In2Ga3AsN4 (P1) by PBE (remark: doubtful: it includes the strain energy of another functional's geometry) => mixing enthalpy with respect to C2 In2Ga3As5 and C2 In2Ga3N5 115.4 meV per atom